{"formula": "CoCu3Sn6", "sg": "P21/c", "case": "(001) surface, 4.6 Å film", "xc": "HSE06", "remark": "doubtful: it includes the strain energy of another functional's geometry", "surface energy σ [J m⁻²]": 0.7}
{"formula": "ordered Zr0.5Ti0.5MoC2", "sg": "C2/m", "case": "(010) facet, 6.2 Å thick", "xc": "LDA", "remark": "doubtful: it includes the strain energy of another functional's geometry", "surface energy σ [J m⁻²]": 3.3}
{"formula": "InBi", "sg": "I4/m", "case": "(110) surface, 8.5 Å film", "xc": "GAM", "remark": "doubtful: it includes the strain energy of another functional's geometry", "surface energy σ [J m⁻²]": 0.0}
{"formula": "PrAgSb2", "sg": "P4/nmm", "case": "(101) facet, 4.0 Å thick", "xc": "PBEsol", "surface energy σ [J m⁻²]": 0.9}
{"formula": "YTi2Co3", "sg": "P4/mmm", "case": "(110) facet, 10.5 Å thick", "xc": "r²SCAN+rVV10", "surface energy σ [J m⁻²]": 1.9}
{"formula": "ScZrRuGa", "sg": "P4mm", "case": "(110) facet, 4.6 Å thick", "xc": "r²SCAN", "surface energy σ [J m⁻²]": 1.7}
{"formula": "BeCd3S2Te2", "sg": "R3m", "case": "(11-20) facet, 6.3 Å thick", "xc": "PBEsol", "surface energy σ [J m⁻²]": 0.3}
{"formula": "Zr4Ru", "sg": "I4/m", "case": "(100) facet, 11.7 Å thick", "xc": "PET-OMAD-S (machine-learned potential)", "surface energy σ [J m⁻²]": 2.0}
{"formula": "TiTaO4", "sg": "P2/c", "case": "(001) surface, 10.0 Å film", "xc": "HSE06", "remark": "doubtful: it includes the strain energy of another functional's geometry", "surface energy σ [J m⁻²]": 1.4}
{"formula": "K2MgH4", "sg": "I4/mmm", "case": "(001) facet, 13.4 Å thick", "xc": "HSE12s", "remark": "doubtful: it includes the strain energy of another functional's geometry", "surface energy σ [J m⁻²]": 0.1}
{"formula": "PbSnSe2", "sg": "P4/nmm", "case": "(101) facet, 8.0 Å thick", "xc": "r²SCAN", "remark": "doubtful: it includes the strain energy of another functional's geometry", "surface energy σ [J m⁻²]": 0.2}
{"formula": "Ti4AlSiC2", "sg": "P-6m2", "case": "(11-20) facet, 4.5 Å thick", "xc": "HSE12", "remark": "doubtful: it includes the strain energy of another functional's geometry", "surface energy σ [J m⁻²]": 2.7}
{"formula": "Rh2CoAl3", "sg": "P4/mmm", "case": "(101) facet, 11.1 Å thick", "xc": "HSE06", "remark": "doubtful: it includes the strain energy of another functional's geometry", "surface energy σ [J m⁻²]": 2.7}
{"formula": "RbIrTe2", "sg": "R-3m", "case": "(11-20) surface, 10.3 Å film", "xc": "PET-OMAD-S (machine-learned potential)", "surface energy σ [J m⁻²]": 0.6}
{"formula": "PdAl3", "sg": "Pnma", "case": "(100) facet, 13.4 Å thick", "xc": "PBEsol", "surface energy σ [J m⁻²]": 1.6}
{"formula": "Np2Pt2In", "sg": "P4/mbm", "case": "(100) facet, 7.6 Å thick", "xc": "r²SCAN", "remark": "not the ground state; doubtful: it includes the strain energy of another functional's geometry", "surface energy σ [J m⁻²]": 1.4}
{"formula": "Ta2CoAl3", "sg": "P63/mmc", "case": "(10-10) surface, 8.8 Å film", "xc": "PET-OMat-S (machine-learned potential)", "surface energy σ [J m⁻²]": 1.9}
{"formula": "BaCuSbSe3", "sg": "P21/m", "case": "(010) facet, 8.2 Å thick", "xc": "HISS", "remark": "doubtful: it includes the strain energy of another functional's geometry", "surface energy σ [J m⁻²]": 0.3}
{"formula": "LaRhNiSnSb", "sg": "P4/nmm", "case": "(100) facet, 8.8 Å thick", "xc": "SevenNet-l3i5 (machine-learned potential)", "surface energy σ [J m⁻²]": 0.9}
{"formula": "NiAu2In", "sg": "I4/mmm", "case": "(100) facet, 6.1 Å thick", "xc": "HISS", "remark": "doubtful: it includes the strain energy of another functional's geometry", "surface energy σ [J m⁻²]": 1.2}
{"formula": "NiAu2Sb6", "sg": "P-31m", "case": "(11-20) facet, 6.8 Å thick", "xc": "r²SCAN", "surface energy σ [J m⁻²]": 0.5}
{"formula": "Cs2TlAs", "sg": "P21/m", "case": "(010) surface, 7.5 Å film", "xc": "PBEsol", "surface energy σ [J m⁻²]": 0.2}
{"formula": "TiPd2", "sg": "I4/mmm", "case": "(001) facet, 4.3 Å thick", "xc": "r²SCAN+SOC", "surface energy σ [J m⁻²]": 1.8}
{"formula": "Zr2TaC2N", "sg": "P3m1", "case": "(11-20) facet, 8.1 Å thick", "xc": "MS-PBEl", "remark": "doubtful: it includes the strain energy of another functional's geometry", "surface energy σ [J m⁻²]": 2.9}